formula; system; method; remark; result
e + InF2Br → Br + InF2+ + 2e (dissociative ionization, gas phase); -; r²SCAN-D4//ωB97X-D3(BJ); not checked against measurements; thermochemical threshold Eth(0 K) 12.19 eV
Si(100)-(2×1), with one H on each dimer atom; "C atom (in C13H17HfO; bonded to 3 C and Hf; one of 2 alike) of the adsorbed product of the step Si-H* + Hf(MeCp)2Me(OMe) → Si-Hf(MeCp)2(OMe)* + CH4, coverage 0.85 per nm²"; r²SCAN ΔSCF on r²SCAN+rVV10 geometries; "not checked against measurements; the product may have lower forms"; "core-level C 1s binding-energy shift (relative to C bonded to 3 C and Hf in gaseous Hf(MeCp)2Me(OMe)) -0.24 eV; initial-state part of the C 1s shift (relative to C bonded to 3 C and Hf in gaseous Hf(MeCp)2Me(OMe)) 1.06 eV; final-state (screening) part of the C 1s shift (relative to C bonded to 3 C and Hf in gaseous Hf(MeCp)2Me(OMe)) -1.30 eV"
gas-phase reaction Ti(OMe)4(NH3) → Ti(OMe)4 + NH3; -; a collision-limit estimate on r²SCAN-D4//PBE0-D3(BJ); "not checked against measurements; at the collision or kT/h limit"; upper limit of log10 k∞ (k∞ in s⁻¹) at 400 °C 13.1
CHCCC adsorbed on Al-terminated θ-CuAl2(001); -; r²SCAN+rVV10//rev-vdW-DF2; the same calculation in rev-vdW-DF2 missed its lab check; energy of formation from CH4(g) and H2(g) 6.68 eV
reactant complex of the gas-phase reaction Hf(CH3O)(MeCp)2(CH3) + B(OH)(OSiH3)2 → Hf(OB(OSiH3)2)(CH3O)(MeCp)(CH3) + MeCpH; "singlet; second reactant: a molecular model of boron's hydroxyl; surface modeled: silica; MeCpH: 1-methylcyclopentadiene"; ωB97X-D3(BJ); -; "entropy change from the isolated reactants at 298 K and 1 bar -242.2 J/(mol K); O–B distance for the extra bond between the two reactants 1.50 angstrom; order of the additional oxygen-boron bond between the two reacting species from Mayer analysis 0.79; Hirshfeld charge of the first reactant fragment 0.25 e"
Ti(CH3)Cl3 adsorbate on the N/Ti-terminated TiN(100) facet; -; RPBE//rev-vdW-DF2; the same calculation in rev-vdW-DF2 missed its lab check; "adsorption energy ΔE_ads (exothermic negative) -1.63 eV; formation energy referenced to solid Ti and gas-phase CH4, HCl and H2 -4.45 eV"
uncharged aqueous species [Zn(C2H3O2)(OH)(H2O)3]; "trigonal bipyramidal, singlet, ligand bound by 1 carboxyl O; ligand, in any protonation state: acetate"; ωB97M-V/SMD//B3LYP-D4 with no outer waters; -; "intrinsic atomic orbital partial charge on zinc 1.54 e; intrinsic atomic orbital charge on the acetate ligand -0.78 e; average net charge per water ligand from IAO population analysis 0.02 e; IAO partial charge of the OH ligand -0.83 e; maximum hydrogen IAO charge 0.428 e"
surface-bound atomic hydrogen on ruthenium (10-10); 1.4 H atoms/nm², most stable site; r²SCAN+rVV10 on rescaled rev-vdW-DF2 geometries; the same calculation in rev-vdW-DF2 missed its lab check on pure metals; hydrogen adsorption energy E_ads referenced to gas-phase 1/2 H2 (negative values are exothermic) -0.65 eV
amorphous phase of In-Ga-Zn-O with 3:2:1 cation stoichiometry; "O atom (bonded to 2 Ga; 3.74 Å from the defect) at an O vacancy holding two H (charge +2; as one H on metal and a hydroxyl; the missing O was bonded to 2 In, 1 Ga and 1 Zn; nearest metals Ga at 1.9 Å, Zn at 2.4 Å, In at 2.7 Å, In at 3.0 Å and In at 3.7 Å)"; r²SCAN; "such values missed their lab check; a learned potential made the glass"; "NQCC C_Q for ¹⁷O 5.34 MHz; electric field gradient asymmetry parameter 0.14"
m-HfO2 (111) slab in vacuum (P21/c, 5 cation layers); with 3 H2O taken up on each face per 49 Å² cell; r²SCAN on r²SCAN+rVV10 geometries; the same calculation in r2SCAN+rVV10 missed its lab check; "surface energy per unit area (mean of both faces, relative to the crystal and free H2O at 0 K) 0.04 J/m^2; adsorption energy per H2O relative to the bare film (negative if favorable) -1.465 eV"
amorphous SiO2 with 4.1 OH per nm²; "reaction O-[C4H12NSi]* + Ru(dmpd)2 → O-Ru(dmpd)* + [C4H12NSi]dmpd (Ru(dmpd)2 = bis(2,4-dimethylpentadienyl)ruthenium) at a full inhibitor layer of bis(dimethylamino)dimethylsilane (bound by SiMe2(NMe2)2 + H* → SiC4H12N* + C2H7N; 2.1 per nm²), less one molecule per cell,, 1.45 nm² cell"; rev-vdW-DF2//r²SCAN+rVV10; "not checked against measurements; from a constrained structure, not a true saddle; one patch of a glass that a learned potential made; the reference layer relaxed to a lower form; the slab has a lower form"; "ETS − E(separated reactants) 3.99 eV; activation energy from the adsorbed state 4.71 eV"
Si3Ge (P-4m2) with Sb on 6.25% of the Ge sites (7.5×10²⁰ cm⁻³); ordered alloy, periodic array of neutral dopants, at the undoped r2SCAN lattice, no spin-orbit coupling; TASK on r²SCAN geometries; the same calculation in HSE06 missed its lab check; calculated host band gap change from the same number of free electrons alone (jellium countercharge, no dopant atoms) -0.025 eV
gas-phase dissociative electron attachment e⁻ + MoO2Cl2(NHMe2) → MoOCl2(NHMe2) + O⁻; -; PBE0-D3(BJ)//ωB97X-D3(BJ); "not checked against measurements; a ground state's spin is unsure"; thermochemical threshold Eth(0 K) 4.04 eV
a-SiO2 (1 OH per 6 Si, Si36O75H6 supercell); reaction Si-OH + HF → Si-F + H2O of one molecule with one Si-OH bond, at one 1.62 Å bond picked for a low transition state, with the attacked Si bonded to 4 O, and the leaving O to 1 H and 1 Si at an angle of 122° to the bond; r²SCAN+rVV10; "this method missed its lab check on reaction energies; the glass is a bond-switching model; counted from a lower form of the glass"; reaction energy (relative to the gas-phase molecule and pristine glass, by-product in the gas phase, negative if exothermic) -0.26 eV
interstitially N-doped Σ9 (114)[1-10] symmetric tilt GB of bcc Mo; one N atom per 0.21 nm² of boundary, pulled along its normal at 0 K with the lateral lattice held, 36-site bicrystal 4.5 Å across at its narrowest with boundaries 14 Å apart, strain counted from the clean bicrystal's length, tension positive; r²SCAN; not fully relaxed; "axial stress at an applied strain of 13.5% 19.0 GPa; axial stress at an applied strain of 15% 19.8 GPa"
β-Si3N4; C incorporated on the N sublattice next to P incorporated on the Si sublattice, charge 0, on the N site with 3 Si at 1.73 to 1.74 Å, atom: C with 1 P at 1.66 Å and 2 Si at 1.77 to 1.78 Å, part of the defect; HSE06 ΔSCF on r²SCAN geometries; such values missed their lab check; C 1s XPS chemical shift vs. C on the Si site (q = 0) -7.60 eV